Simulation summary

Crystal & Space group & System & Theory & Remark & Result & expt. \\
\hline
MgZnSiO₄ & #148 & - & DFT-r2SCAN & - & net spin moment 0.00 Bohr magnetons per atom & - \\
Sc₃C₂ & #12 & - & DFT-r2SCAN & the magnetic order is undecided & net spin moment 0.18 Bohr magnetons per atom & - \\
tetragonal BiOBr & P4/nmm & - & DFT-HSE06 & - & calculated band gap 3.04 eV & band gap = 2.64 eV (matlockite, indirect) \\
Sr₇Ag₇CuHg(AsO₄)₈ & #1 & - & r2SCANh & - & heat of formation -1.70 eV per atom & - \\
(001) Cs₂Pt(CN)₄ surface & #140 & - & DFT-r2SCAN & - & surface energy γ 0.09 J/m^2 & - \\
FeOs & Pm-3m & (100) surface & DFT-r2SCAN & - & workfunction 4.36 eV & - \\
La₄IrCu₂Si₃HCl & #160 & - & DFT-r2SCAN & - & cell volume per atom 21.0 Å³/atom & - \\
(221) HfRe surface & #221 & - & DFT-PBEsol & - & surface energy γ 3.02 J/m^2 & - \\
HfTi₄Re₃Cd₂ & #99 & - & r2SCAN+rVV10 & - & cell volume per atom 16.9 Å³/atom & - \\
ThMn₂B₂C & #139 & - & DFT-r2SCAN & - & cell volume per atom 13.0 Å³/atom & - \\
Na₆Ca₄(O₂)(SO₄)₆ & #143 & - & derived from HSE06, and from the study of self-trapping (r2SCAN, with the carrier's self-interaction removed) & - & calculated band-gap energy reduced by the depth of the small hole polaron level 2.08 eV & - \\
Fe5Ni4 & C2/m & - & DFT-r2SCAN & - & cell volume per atom 11.3 Å³/atom & - \\
(111) antifluorite magnesium germanide surface & #225 & - & DFT-r2SCAN & - & Ead (intact NH₃, r2SCAN) -0.93 eV & - \\
NiV2O6 & C2/m & (20-1) surface & HSE06, as a correction to r2SCAN+U+rVV10 & - & HSE06 depth of the valence band maximum below the vacuum level 9.91 eV; electron affinity (EA) from the HSE06 hybrid functional 6.37 eV & - \\
(10-12) HfZr₂WC₄ surface & #194 & - & DFT-r2SCAN & perhaps lowered by a distortion & surface energy γ 2.73 J/m^2 & - \\
(001) Ti₆WO₁₅ surface & #11 & - & r2SCAN+rVV10 & - & semilocal ionization energy 9.09 eV; electron affinity Eea calculated with a semilocal XC functional 7.32 eV & - \\
Cd₃TeS₂ & #156 & - & r2SCAN+rVV10 & - & cell volume per atom 28.0 Å³/atom & - \\
NiSbAsO4 & Pbam & - & r2SCAN+U & - & G 31 GPa; Young's modulus (Y) 80 GPa & - \\
RaGe & #19 & - & DFT-r2SCAN & - & heat of formation -0.51 eV per atom & - \\
Bi6TaO12 & R-3 & - & DFT-r2SCAN & - & calculated band gap 0.00 eV & - \\
MgTi₃V₂Si₂O₁₆ & #14 & - & DFT-r2SCAN & - & heat of formation -2.93 eV per atom & - \\
Ba2AgBiO6 & Fm-3m & - & r2SCAN+rVV10 & - & incompressibility 125 GPa & - \\
ordered ZnIn₀.₅Al₁.₅Se₄ & #5 & - & DFT-HSE06 & - & calculated smallest direct gap 2.77 eV; calculated Eg (with SOC) 2.64 eV & - \\
(10-1) double perovskite Sr₂CaWO₆ surface & #14 & - & r2SCAN+rVV10 & - & surface energy γ 1.39 J/m^2 & - \\
Ba₂Ag₂ThTe₅ & #12 & - & DFT-HSE06 & - & calculated smallest direct gap 1.27 eV; calculated Eg (with SOC) 0.88 eV & - \\
Ca2AlNbO6 & P21/c & - & DFT-r2SCAN & - & G 111 GPa; Young's modulus (Y) 277 GPa & - \\
GaF3 & R-3c & - & r2SCAN+rVV10 & - & calculated smallest direct gap 6.32 eV & band gap = 9.8 eV \\
InW₆As₂Te₆ & #148 & - & a learned potential, on a structure that the potential relaxed and DFT didn't & - & MLIP-relaxed volume (no DFT relaxation) 23.24 Å³/atom; E_f (MLIP energy and geometry, not DFT-relaxed) 0.021 eV per atom; ML-potential decomposition energy (negative if stable, structure relaxed by the potential and not by DFT) 184 meV per atom & - \\
Ti₉Si₁₂Se₂S & #44 & - & DFT-r2SCAN & - & net spin moment 0.00 Bohr magnetons per atom & - \\
(211) ScFeCo surface & #74 & - & DFT-r2SCAN & - & workfunction 3.69 eV & - \\
Li₉La₂Mg₃As₇ & #174 & - & r2SCAN+rVV10 & - & cell volume per atom 19.0 Å³/atom & - \\
ZnSnAsP & I212121 & - & r2SCAN+rVV10 & - & cell volume per atom 23.6 Å³/atom & - \\